First-principles data

Formula & Space group & Case & Functional & Result \\
\hline
CoPtGa2O6 & R3 & - & r2SCAN+U & magnetic moment 0.0 μB per atom \\
Li2PtSe5Te & P21/c & non-spin-polarized & r2SCAN & formation energy -0.6 eV per atom \\